First-principles data

At the r2SCAN molecular dynamics level, the recoil ejection of HfF from the surface of initially bare monoclinic HfO2(-111), then modified (O replaced by 2 F: 5.3 per nm²) (kick along the outward normal to the group HfF as a whole, which has 3 Hf-O and 4 Hf-F bonds to the surface and whose Hf lies 1.86 Å below the highest atom, 1.31 nm² cell at 0 K, one trajectory after a recoil of 20.54 eV) (remark: may be off, as the trajectory didn't conserve energy well) shows a HfF displacement along the outward normal at t = 13.13 fs of 0.580 angstrom, a HfF displacement along the outward normal at t = 23.66 fs of 1.03 angstrom, a HfF displacement along the outward normal at t = 37.04 fs of 1.55 angstrom, a HfF displacement along the outward normal at t = 51.36 fs of 2.04 angstrom, a HfF displacement along the outward normal at t = 68.49 fs of 2.53 angstrom and a HfF displacement along the outward normal at t = 88.5 fs of 3.02 angstrom.